Simulation summary

Crystal, Space group, Theory, net spin moment [μB per atom]
AsAuSiTe, No. 24, r²SCAN+rVV10, 0.00
half-Heusler LuNiSb, No. 216, DFT (PBE), 0.00